Calculated properties

At the r²SCAN+rVV10 level, HexSH adsorbed on amorphous SiO2 with 4.1 F per nm² (coverage 0.69 per nm², intact) (remark: one small patch, and a learned potential made the glass; the surface is metastable, as it has a lower form) shows a shortest nonbonded distance from adsorbate H to surface O of 2.40 Å.
According to r²SCAN+rVV10, C$_2$H$_2$ on hydroxylated α-Al$_2$O$_3$(0001) with 15.3 bridging OH per nm² (coverage 0.73 per nm², intact) has a shortest nonbonded distance from adsorbate H to surface O of 2.08 Å, a largest change in C-H bond length on adsorption of 0.013 Å and a largest change in C-C bond length on adsorption of 0.003 Å.